AlBNSb in P3m1 was studied in optB88-vdW (remark: doubtful: it includes the strain energy of another functional's geometry), where its E_form equals 0.06 eV atom⁻¹.
orthorhombic Mo₃S₂Te₆W in Imm2 ((010) biaxial strain, ε = +1.5%) was studied in MS2, where its theoretical band-gap energy equals 0.36 eV.
orthorhombic CdHgMgS₄Zn in Pmm2 was studied in AM05, where its theoretical minimum direct band gap equals 1.112 eV.
VCoSb in F-43m (spins parallel) was studied in PBEsol, where its mean atomic volume equals 15.8 Å^3/atom.
monoclinic Be₂Cd₃STe₄ in Cm ([010]–[100] shear strain: +1.5%) was studied in HISS, where its theoretical band-gap energy equals 2.34 eV.
Heusler AlRu₂Ti was studied in LAK, where its N(E) within ~0.2 eV of EF equals 0.871 states/eV per atom and its average electron speed at the Fermi level equals 3.325 10⁵ m/s.
Zr3S5Se in R3 was studied in optB88-vdW, where its theoretical minimum direct band gap equals 1.284 eV.
Within LDA, hexagonal C₂MoTa in P6̄m2 is found to have a mean atomic volume of 10.6 Å^3/atom.